Simulation summary

DFT (r2SCAN) gives a random solid solution of Sc0.5Cr0.5N (Fm-3m) a volume of 10 Å³ per atom.

r²SCAN+U gives a random alloy of LuNi0.75Mn0.25O3 (Pnma) a volume of 10 Å³ per atom.

DFT (r2SCAN) gives a random alloy of Ba3V0.5P1.5O8 (R-3m) a volume of 15 Å³ per atom.

DFT (r2SCAN) predicts that a random solid solution of Pd0.25Rh0.75Si (Pnma) has a volume of 14 Å³ per atom.

r²SCAN+U gives a random alloy of Co0.25Mg0.75CrO4 (Cmcm) a volume of 12 Å³ per atom.

DFT (r2SCAN) predicts that a random alloy of Ga1.5Rh0.5O3 (R-3c) has a volume of 10 Å³ per atom.

DFT (r2SCAN) predicts that Ca3Ag3Al (C2/m) has a volume of 25 Å³ per atom.

r²SCAN+rVV10 gives a random alloy of CdSn0.633Si0.367P2 (I-42d) a volume of 24 Å³ per atom.